Relaxed structures from a DFT study of Mg substituting for Al at the Σ5 (310)[001] symmetric tilt grain boundary in θ-CuAl2

They can include metastable forms and reference structures, such as a clean host or a free molecule. Learned potentials proposed many of the starting structures, and made any amorphous part.

A slab (Al111Cu56Mg), relaxed in r2SCAN with the first 28 atoms held:
168
Lattice="9.5995 0 0 -2.3999 9.4891 0 0 0 38.23" pbc="T T F"
Cu -1.171 4.779 16.171
Cu 1.175 4.779 16.171
Cu 3.628 4.779 16.171
Cu 5.974 4.779 16.171
Al 2.402 2.585 16.505
Al 7.201 2.585 16.505
Al 0.002 8.845 16.641
Al 4.801 8.845 16.641
Al 0.002 6.408 18.136
Al 4.801 6.408 18.136
Cu 1.198 1.093 18.152
Cu 3.605 1.093 18.152
Cu 5.998 1.093 18.152
Cu 8.405 1.093 18.152
Al 0.002 3.423 18.158
Al 4.801 3.423 18.158
Al 2.402 5.254 18.166
Al 7.201 5.254 18.166
Al 2.402 8.339 18.163
Al 7.201 8.339 18.163
Al 0.002 8.835 19.67
Al 4.801 8.835 19.67
Al 2.402 2.576 19.808
Al 7.201 2.576 19.808
Cu -1.171 4.767 20.154
Cu 1.176 4.767 20.154
Cu 3.628 4.767 20.154
Cu 5.975 4.767 20.154
Al 2.412 0.142 6.517
Al 7.211 0.141 6.517
Al 0.01 6.916 6.589
Al 4.81 6.916 6.589
Cu -1.178 4.748 6.79
Cu 1.202 4.749 6.788
Cu 3.622 4.748 6.791
Cu 6.002 4.748 6.788
Al 2.413 8.762 7.139
Al 7.213 8.762 7.139
Al 0.011 2.617 7.183
Al 4.811 2.616 7.181
Al 2.409 3.214 8.347
Al 7.208 3.214 8.346
Al 2.413 6.341 8.287
Al 7.213 6.341 8.286
Cu 1.214 0.978 8.627
Cu 3.604 0.978 8.627
Cu 6.014 0.979 8.627
Cu 8.404 0.978 8.627
Al 0.017 5.065 9.021
Al 4.816 5.065 9.021
Al 0.011 8.247 8.976
Al 4.811 8.247 8.976
Al 0.005 2.603 10.166
Al 4.804 2.603 10.166
Al 2.411 8.93 10.275
Al 7.21 8.93 10.276
Cu -1.19 6.697 10.546
Cu 1.217 6.697 10.547
Cu 3.61 6.697 10.546
Cu 6.016 6.697 10.547
Al 2.412 4.451 10.758
Al 7.211 4.45 10.757
Al 2.406 1.225 10.88
Al 7.206 1.225 10.88
Al 0.007 5.127 12.142
Al 4.807 5.128 12.143
Al 0.008 8.323 12.114
Al 4.808 8.323 12.115
Cu 1.206 2.885 12.399
Cu 3.602 2.886 12.403
Cu 6.005 2.886 12.4
Cu 8.402 2.886 12.403
Al 0.004 0.638 12.688
Al 4.804 0.637 12.688
Al 2.412 6.974 12.777
Al 7.211 6.974 12.778
Al 2.4 4.54 13.942
Al 7.2 4.54 13.943
Al 2.402 1.351 14.064
Al 7.203 1.351 14.064
Cu -1.194 8.602 14.369
Cu 1.201 8.6 14.367
Cu 3.606 8.602 14.369
Cu 6.001 8.6 14.367
Al 0.002 6.338 14.54
Al 4.802 6.339 14.541
Al 0.003 3.156 14.627
Al 4.803 3.156 14.627
Al -0.001 0.771 15.909
Al 4.799 0.77 15.909
Al 2.401 6.984 15.893
Al 7.201 6.984 15.893
Al 0.001 0.749 20.407
Al 4.801 0.75 20.407
Al 2.402 6.972 20.434
Al 7.201 6.972 20.434
Al 0.006 3.138 21.679
Al 4.804 3.14 21.679
Al 0.003 6.32 21.794
Al 4.801 6.321 21.791
Cu -1.193 8.581 21.952
Cu 1.2 8.581 21.956
Cu 3.607 8.582 21.954
Cu 5.999 8.581 21.956
Al 2.403 1.328 22.243
Al 7.203 1.327 22.244
Al 2.401 4.529 22.382
Al 7.2 4.529 22.382
Al 0.006 0.615 23.631
Al 4.805 0.615 23.631
Al 2.41 6.952 23.564
Al 7.21 6.955 23.563
Cu 1.207 2.858 23.897
Cu 3.603 2.861 23.894
Cu 6.006 2.857 23.896
Cu 8.403 2.858 23.894
Al 0.009 5.105 24.185
Al 4.803 5.106 24.182
Al 0.005 8.297 24.214
Al 4.804 8.298 24.217
Al 2.408 1.216 25.438
Al 7.209 1.215 25.439
Al 2.407 4.422 25.541
Al 7.207 4.428 25.529
Cu -1.187 6.676 25.81
Cu 1.21 6.676 25.814
Cu 3.611 6.673 25.814
Cu 6.009 6.673 25.804
Al 0.007 2.599 26.129
Al 4.806 2.601 26.127
Al 2.41 8.911 26.053
Al 7.207 8.912 26.056
Al 0.018 5.013 27.336
Al 4.806 5.02 27.342
Al 0.014 8.222 27.457
Al 4.813 8.22 27.458
Cu 1.211 0.976 27.68
Cu 3.609 0.978 27.672
Cu 6.012 0.973 27.678
Cu 8.406 0.974 27.681
Al 7.207 3.205 27.922
Al 2.405 3.219 27.95
Al 7.204 6.374 28.041
Al 2.414 6.352 28.059
Al 2.426 8.8 29.185
Al 7.199 8.806 29.19
Al 0.009 2.537 29.263
Al 4.803 2.528 29.26
Cu 1.205 4.738 29.602
Cu 3.61 4.724 29.604
Cu 6.004 4.74 29.555
Cu -1.19 4.755 29.554
Al 2.417 0.509 29.871
Al 7.205 0.589 29.929
Al 0.016 6.974 29.887
Al 4.799 6.954 29.878
Al 7.211 3.044 31.058
Al 2.405 6.314 31.115
Al 7.211 6.335 31.081
Mg 2.401 2.963 31.38
Cu -1.211 8.525 31.44
Cu 1.231 8.514 31.44
Cu 3.595 8.482 31.425
Cu 6.019 8.488 31.424
Al -0.097 1.208 31.642
Al 4.901 1.198 31.637
Al -0.072 4.04 31.727
Al 4.886 4.017 31.721

A slab (Al111Cu56Mg), relaxed in r2SCAN with the first 28 atoms held:
168
Lattice="9.5995 0 0 -2.3999 9.4891 0 0 0 38.23" pbc="T T F"
Cu -1.171 4.779 16.171
Cu 1.175 4.779 16.171
Cu 3.628 4.779 16.171
Cu 5.974 4.779 16.171
Al 2.402 2.585 16.505
Al 7.201 2.585 16.505
Al 0.002 8.845 16.641
Al 4.801 8.845 16.641
Al 0.002 6.408 18.136
Al 4.801 6.408 18.136
Cu 1.198 1.093 18.152
Cu 3.605 1.093 18.152
Cu 5.998 1.093 18.152
Cu 8.405 1.093 18.152
Al 0.002 3.423 18.158
Al 4.801 3.423 18.158
Al 2.402 5.254 18.166
Al 7.201 5.254 18.166
Al 2.402 8.339 18.163
Al 7.201 8.339 18.163
Al 0.002 8.835 19.67
Al 4.801 8.835 19.67
Al 2.402 2.576 19.808
Al 7.201 2.576 19.808
Cu -1.171 4.767 20.154
Cu 1.176 4.767 20.154
Cu 3.628 4.767 20.154
Cu 5.975 4.767 20.154
Al 7.205 0.124 6.49
Al 2.409 0.174 6.495
Al 0.011 6.903 6.558
Al 4.805 6.877 6.59
Cu 3.61 4.694 6.725
Cu 6.006 4.696 6.73
Cu -1.179 4.727 6.786
Cu 1.194 4.725 6.776
Al 4.807 2.538 7.128
Al 2.401 8.755 7.086
Al 7.215 8.782 7.099
Al 0.008 2.585 7.151
Al 2.414 3.192 8.337
Al 7.198 3.179 8.334
Al 2.391 6.343 8.252
Al 7.229 6.357 8.252
Cu 3.595 0.933 8.62
Cu 6.019 0.918 8.614
Cu 1.212 0.974 8.63
Cu 8.402 0.958 8.622
Al -0.002 8.223 8.95
Mg 4.811 4.975 9.034
Al 0.011 5.072 9.005
Al 4.816 8.201 8.959
Al 4.808 2.413 10.22
Al 0.004 2.61 10.151
Al 2.408 8.916 10.278
Al 7.208 8.924 10.274
Cu -1.194 6.694 10.539
Cu 1.213 6.697 10.539
Cu 3.599 6.712 10.569
Cu 6.023 6.71 10.568
Al 7.228 4.447 10.749
Al 2.392 4.451 10.756
Al 2.382 1.196 10.888
Al 7.231 1.197 10.883
Al 0.006 5.13 12.136
Al 4.806 5.134 12.145
Al 0.005 8.313 12.12
Al 4.81 8.319 12.127
Cu 1.207 2.887 12.391
Cu 3.601 2.881 12.4
Cu 6.009 2.881 12.397
Cu 8.403 2.887 12.393
Al 0.006 0.638 12.691
Al 4.805 0.633 12.693
Al 2.402 6.976 12.784
Al 7.217 6.982 12.782
Al 2.401 4.536 13.94
Al 7.199 4.537 13.94
Al 2.401 1.351 14.066
Al 7.207 1.351 14.064
Cu -1.193 8.602 14.373
Cu 1.202 8.601 14.369
Cu 3.607 8.605 14.377
Cu 6.001 8.602 14.376
Al 0.004 6.337 14.536
Al 4.802 6.34 14.541
Al 0.003 3.157 14.621
Al 4.803 3.159 14.622
Al 0 0.776 15.908
Al 4.798 0.772 15.911
Al 2.402 6.983 15.893
Al 7.202 6.983 15.893
Al 0.001 0.748 20.407
Al 4.801 0.748 20.407
Al 2.4 6.972 20.434
Al 7.201 6.971 20.434
Al 0.004 3.138 21.677
Al 4.805 3.138 21.677
Al 0.001 6.32 21.792
Al 4.801 6.32 21.792
Cu -1.194 8.581 21.954
Cu 1.199 8.58 21.958
Cu 3.606 8.581 21.954
Cu 5.999 8.58 21.957
Al 2.403 1.327 22.244
Al 7.204 1.327 22.245
Al 2.401 4.531 22.381
Al 7.2 4.531 22.381
Al 0.006 0.617 23.631
Al 4.805 0.617 23.631
Al 2.408 6.955 23.565
Al 7.208 6.955 23.565
Cu 1.207 2.86 23.894
Cu 3.604 2.863 23.892
Cu 6.006 2.86 23.894
Cu 8.403 2.863 23.893
Al 0.005 5.108 24.184
Al 4.805 5.108 24.183
Al 0.004 8.298 24.218
Al 4.803 8.298 24.217
Al 2.409 1.219 25.433
Al 7.209 1.219 25.433
Al 2.407 4.425 25.535
Al 7.207 4.426 25.535
Cu -1.19 6.675 25.813
Cu 1.208 6.675 25.809
Cu 3.61 6.675 25.813
Cu 6.008 6.675 25.809
Al 0.008 2.603 26.123
Al 4.808 2.603 26.124
Al 2.409 8.914 26.05
Al 7.21 8.915 26.051
Al 0.011 5.014 27.339
Al 4.81 5.014 27.339
Al 0.013 8.23 27.451
Al 4.813 8.23 27.452
Cu 1.216 0.978 27.672
Cu 3.607 0.978 27.67
Cu 6.015 0.978 27.672
Cu 8.407 0.978 27.67
Al 2.408 3.212 27.944
Al 7.207 3.212 27.943
Al 2.407 6.378 28.047
Al 7.207 6.378 28.048
Al 0.008 2.527 29.246
Al 4.808 2.527 29.245
Al 2.414 8.837 29.191
Al 7.213 8.838 29.192
Cu -1.187 4.748 29.589
Cu 1.204 4.748 29.587
Cu 3.613 4.749 29.589
Cu 6.004 4.748 29.588
Al 2.411 0.632 29.932
Al 7.211 0.631 29.932
Al 0.007 6.982 29.865
Al 4.807 6.982 29.866
Al 2.407 6.387 31.032
Al 7.207 6.386 31.033
Al 2.413 3.052 31.089
Al 7.213 3.051 31.089
Cu -1.201 8.52 31.421
Cu 1.219 8.52 31.419
Cu 3.598 8.52 31.421
Cu 6.019 8.519 31.42
Al 0.006 1.198 31.631
Al 4.808 1.198 31.63
Al 0.014 3.916 31.704
Al 4.814 3.916 31.704

A slab (Al111Cu56Mg), relaxed in r2SCAN with the first 28 atoms held:
168
Lattice="9.5995 0 0 -2.3999 9.4891 0 0 0 38.23" pbc="T T F"
Cu -1.171 4.779 16.171
Cu 1.175 4.779 16.171
Cu 3.628 4.779 16.171
Cu 5.974 4.779 16.171
Al 2.402 2.585 16.505
Al 7.201 2.585 16.505
Al 0.002 8.845 16.641
Al 4.801 8.845 16.641
Al 0.002 6.408 18.136
Al 4.801 6.408 18.136
Cu 1.198 1.093 18.152
Cu 3.605 1.093 18.152
Cu 5.998 1.093 18.152
Cu 8.405 1.093 18.152
Al 0.002 3.423 18.158
Al 4.801 3.423 18.158
Al 2.402 5.254 18.166
Al 7.201 5.254 18.166
Al 2.402 8.339 18.163
Al 7.201 8.339 18.163
Al 0.002 8.835 19.67
Al 4.801 8.835 19.67
Al 2.402 2.576 19.808
Al 7.201 2.576 19.808
Cu -1.171 4.767 20.154
Cu 1.176 4.767 20.154
Cu 3.628 4.767 20.154
Cu 5.975 4.767 20.154
Al 7.185 2.19 6.186
Al -0.292 6.763 6.521
Al 5.008 6.859 6.481
Al 0.587 9.26 6.547
Al 3.498 9.29 6.48
Cu 8.364 4.525 6.746
Cu 5.989 4.553 6.759
Cu 1.174 4.742 6.773
Cu 3.596 4.761 6.771
Al 0.084 2.531 7.112
Al 4.714 2.512 7.131
Al 7.311 8.713 7.062
Mg 2.359 6.829 7.939
Al 2.398 3.194 8.309
Al 7.188 6.244 8.266
Cu 1.262 0.912 8.531
Cu 8.422 0.936 8.525
Al 7.211 3.254 8.63
Cu 3.647 0.918 8.655
Cu 6.053 0.994 8.683
Al 4.841 8.24 8.9
Al 0.01 5.001 9.01
Al 4.762 5.079 8.969
Al -0.044 8.19 8.973
Al 0.037 2.522 10.16
Al 4.814 2.591 10.18
Al 7.202 8.927 10.241
Al 2.429 8.93 10.322
Cu 1.207 6.685 10.52
Cu 3.595 6.705 10.5
Cu 6.004 6.704 10.53
Cu -1.201 6.675 10.552
Al 2.402 4.452 10.707
Al 2.413 1.205 10.862
Al 7.233 1.228 10.884
Al 7.203 4.512 10.896
Al 4.778 5.146 12.137
Al 0.007 8.307 12.107
Al 4.796 8.32 12.097
Al 0.031 5.132 12.154
Cu 1.215 2.881 12.384
Cu 3.604 2.892 12.38
Cu 6.008 2.892 12.429
Cu 8.414 2.88 12.417
Al 0.011 0.632 12.657
Al 4.808 0.651 12.716
Al 2.407 6.981 12.759
Al 7.199 6.973 12.776
Al 2.401 4.544 13.931
Al 7.204 4.539 13.955
Al 2.403 1.352 14.058
Al 7.209 1.35 14.074
Cu -1.195 8.604 14.362
Cu 1.197 8.601 14.371
Cu 3.606 8.6 14.371
Cu 6.001 8.606 14.353
Al 0 6.343 14.549
Al 4.802 6.344 14.545
Al 0.013 3.154 14.627
Al 4.799 3.157 14.629
Al -0.002 0.769 15.909
Al 4.796 0.77 15.907
Al 2.4 6.987 15.896
Al 7.199 6.986 15.887
Al 4.798 0.745 20.408
Al 0 0.751 20.407
Al 2.399 6.972 20.434
Al 7.2 6.969 20.434
Al 0.006 3.141 21.678
Al 4.805 3.138 21.674
Al 0.002 6.319 21.794
Al 4.8 6.32 21.791
Cu -1.195 8.58 21.953
Cu 1.198 8.579 21.959
Cu 3.605 8.58 21.955
Cu 5.999 8.58 21.956
Al 2.404 1.326 22.244
Al 7.203 1.327 22.243
Al 2.401 4.531 22.382
Al 7.201 4.53 22.38
Al 0.005 0.616 23.63
Al 4.804 0.616 23.631
Al 2.407 6.954 23.566
Al 7.207 6.954 23.565
Cu 1.207 2.859 23.893
Cu 3.604 2.862 23.891
Cu 6.006 2.859 23.892
Cu 8.403 2.862 23.893
Al 0.006 5.107 24.184
Al 4.805 5.108 24.182
Al 0.003 8.297 24.217
Al 4.802 8.297 24.217
Al 2.409 1.219 25.433
Al 7.209 1.219 25.434
Al 2.407 4.425 25.534
Al 7.206 4.425 25.535
Cu -1.19 6.675 25.813
Cu 1.207 6.674 25.811
Cu 3.61 6.675 25.813
Cu 6.007 6.674 25.809
Al 0.008 2.603 26.123
Al 4.807 2.602 26.123
Al 2.409 8.914 26.051
Al 7.209 8.914 26.051
Al 0.01 5.012 27.339
Al 4.81 5.012 27.339
Al 0.013 8.229 27.451
Al 4.813 8.229 27.452
Cu 1.215 0.977 27.671
Cu 3.607 0.978 27.67
Cu 6.015 0.978 27.672
Cu 8.406 0.978 27.67
Al 2.408 3.211 27.943
Al 7.207 3.211 27.944
Al 2.406 6.376 28.047
Al 7.206 6.376 28.048
Al 0.008 2.526 29.246
Al 4.807 2.526 29.247
Al 2.413 8.836 29.191
Al 7.213 8.837 29.191
Cu -1.187 4.747 29.589
Cu 1.204 4.747 29.587
Cu 3.613 4.748 29.589
Cu 6.004 4.747 29.588
Al 2.41 0.631 29.932
Al 7.21 0.63 29.933
Al 0.007 6.982 29.865
Al 4.808 6.982 29.866
Al 2.407 6.387 31.029
Al 7.207 6.386 31.032
Al 2.413 3.051 31.09
Al 7.213 3.05 31.089
Cu -1.201 8.52 31.42
Cu 1.219 8.52 31.419
Cu 3.598 8.519 31.421
Cu 6.019 8.519 31.42
Al 0.008 1.198 31.632
Al 4.809 1.198 31.632
Al 0.014 3.914 31.705
Al 4.814 3.913 31.704

A slab (Al111Cu56Mg), relaxed in r2SCAN with the first 28 atoms held:
168
Lattice="9.5995 0 0 -2.3999 9.4891 0 0 0 38.23" pbc="T T F"
Cu -1.171 4.779 16.171
Cu 1.175 4.779 16.171
Cu 3.628 4.779 16.171
Cu 5.974 4.779 16.171
Al 2.402 2.585 16.505
Al 7.201 2.585 16.505
Al 0.002 8.845 16.641
Al 4.801 8.845 16.641
Al 0.002 6.408 18.136
Al 4.801 6.408 18.136
Cu 1.198 1.093 18.152
Cu 3.605 1.093 18.152
Cu 5.998 1.093 18.152
Cu 8.405 1.093 18.152
Al 0.002 3.423 18.158
Al 4.801 3.423 18.158
Al 2.402 5.254 18.166
Al 7.201 5.254 18.166
Al 2.402 8.339 18.163
Al 7.201 8.339 18.163
Al 0.002 8.835 19.67
Al 4.801 8.835 19.67
Al 2.402 2.576 19.808
Al 7.201 2.576 19.808
Cu -1.171 4.767 20.154
Cu 1.176 4.767 20.154
Cu 3.628 4.767 20.154
Cu 5.975 4.767 20.154
Al 2.412 0.142 6.516
Al 7.211 0.142 6.516
Al 0.008 6.917 6.589
Al 4.807 6.917 6.589
Cu -1.179 4.749 6.789
Cu 1.201 4.75 6.786
Cu 3.621 4.749 6.789
Cu 6.001 4.75 6.786
Al 2.413 8.762 7.139
Al 7.212 8.762 7.139
Al 0.01 2.617 7.181
Al 4.81 2.618 7.182
Al 2.408 3.215 8.345
Al 7.208 3.215 8.345
Al 2.412 6.342 8.285
Al 7.212 6.342 8.285
Cu 1.214 0.979 8.626
Cu 3.604 0.979 8.626
Cu 6.013 0.98 8.626
Cu 8.404 0.979 8.626
Al 0.016 5.065 9.02
Al 4.815 5.065 9.02
Al 0.011 8.248 8.975
Al 4.811 8.248 8.975
Al 0.004 2.604 10.165
Al 4.803 2.604 10.165
Al 2.41 8.931 10.274
Al 7.21 8.931 10.274
Cu -1.19 6.697 10.545
Cu 1.216 6.698 10.546
Cu 3.609 6.697 10.545
Cu 6.016 6.698 10.546
Al 2.411 4.451 10.757
Al 7.211 4.451 10.757
Al 2.406 1.225 10.879
Al 7.205 1.225 10.879
Al 0.007 5.128 12.141
Al 4.806 5.128 12.142
Al 0.008 8.323 12.114
Al 4.808 8.323 12.114
Cu 1.205 2.886 12.399
Cu 3.602 2.886 12.402
Cu 6.005 2.886 12.399
Cu 8.402 2.886 12.402
Al 0.004 0.638 12.687
Al 4.803 0.638 12.687
Al 2.411 6.974 12.777
Al 7.211 6.974 12.777
Al 2.4 4.54 13.942
Al 7.199 4.54 13.942
Al 2.402 1.351 14.064
Al 7.202 1.351 14.064
Cu -1.194 8.602 14.369
Cu 1.201 8.6 14.367
Cu 3.606 8.602 14.368
Cu 6 8.601 14.367
Al 0.002 6.339 14.539
Al 4.802 6.339 14.54
Al 0.003 3.156 14.626
Al 4.802 3.156 14.626
Al -0.001 0.77 15.908
Al 4.798 0.771 15.908
Al 2.401 6.984 15.892
Al 7.2 6.984 15.892
Al 0 0.749 20.406
Al 4.801 0.751 20.408
Al 2.401 6.971 20.433
Al 7.2 6.972 20.435
Al 0.005 3.137 21.675
Al 4.806 3.141 21.684
Al 0.002 6.321 21.79
Al 4.801 6.318 21.796
Cu -1.194 8.582 21.952
Cu 1.199 8.58 21.953
Cu 3.607 8.579 21.95
Cu 5.999 8.58 21.956
Al 2.404 1.328 22.244
Al 7.202 1.327 22.246
Al 2.403 4.527 22.382
Al 7.2 4.529 22.383
Al 0.006 0.617 23.63
Al 4.806 0.615 23.625
Al 2.408 6.952 23.565
Al 7.207 6.951 23.563
Cu 1.206 2.86 23.892
Cu 3.605 2.858 23.902
Cu 6.006 2.858 23.907
Cu 8.405 2.864 23.892
Al 0.006 5.11 24.18
Al 4.805 5.104 24.191
Al 0.002 8.289 24.211
Al 4.804 8.287 24.213
Al 2.398 1.21 25.423
Al 7.219 1.209 25.422
Al 2.403 4.429 25.524
Al 7.212 4.437 25.528
Cu -1.188 6.68 25.814
Cu 1.207 6.669 25.809
Cu 3.61 6.665 25.816
Cu 6.008 6.677 25.814
Al 2.405 8.898 26.039
Al 0.006 2.614 26.128
Al 4.806 2.598 26.142
Al 7.209 8.914 26.057
Al 0.012 5.028 27.354
Al 4.812 5.027 27.364
Al 4.811 8.227 27.449
Al 0.011 8.22 27.462
Cu 3.591 0.949 27.631
Cu 6.024 0.951 27.63
Cu 1.213 0.987 27.672
Cu 8.405 0.988 27.669
Al 2.387 3.236 27.933
Al 7.227 3.236 27.93
Al 2.404 6.417 28.061
Al 7.213 6.405 28.054
Al 0.005 2.548 29.242
Al 2.409 8.871 29.204
Al 7.211 8.858 29.202
Mg 4.806 2.492 29.307
Cu -1.189 4.774 29.601
Cu 1.205 4.775 29.601
Cu 3.608 4.809 29.598
Cu 6.01 4.805 29.593
Al 2.414 0.657 29.94
Al 7.203 0.661 29.932
Al 0.01 7 29.904
Al 4.801 7.025 29.884
Al 2.44 3.097 31.108
Al 7.183 3.102 31.113
Al 2.418 6.408 31.079
Al 7.194 6.408 31.075
Cu -1.203 8.55 31.43
Cu 6.011 8.562 31.431
Cu 1.22 8.547 31.45
Cu 3.591 8.569 31.45
Al 0.012 1.224 31.631
Al 0.013 3.924 31.703
Al 4.78 1.236 31.821
Al 4.812 4.085 31.764
